Calculated properties

| compound | symmetry | case | measured | functional | remark | E$_{vac}$ − E$_{CBM}$ [eV] |
|---|---|---|---|---|---|---|
| AuBr | P42/ncm | sheet, 3 layers | - | r2SCAN+D3(BJ) | - | 3.54 |
| 3R-molybdenum(IV) selenide | R3m | freestanding sheet, 3-layer slab | - | DFT-LDA | doubtful | 4.36 |
| Cd2AsCl | P3m1 | (11-20) surface, 6.6 Å film | - | revPBE+D3(BJ) | - | 4.02 |
| trigonal GaAl$_2$As$_2$P(11$\bar{2}$0) surface | P3m1 | t$_{film}$ = 4.0 Å | - | PBEsol+D3(BJ) | - | 3.75 |
| monoclinic TiSn$_2$S$_6$ | C2/m | freestanding sheet, 1L nanosheet | - | r2SCAN meta-GGA | - | 5.81 |
| orthorhombic SnGeN$_2$(010) surface | Ima2 | t$_{film}$ = 11.7 Å | - | SCAN | - | 3.84 |
| AlSb (aluminium antimonide) | - | (110) slab, ≈9 Å thick, Sb → As substitution at the outermost Sb sites | - | HSE06@PBE | - | 3.89 |
| alpha-cristobalite silicon(IV) oxide(100) surface | - | t$_{film}$ = 5.1 Å | SiO2 (phase not stated): electron affinity = 0.9 eV | HSE06@PBE | - | 2.47 |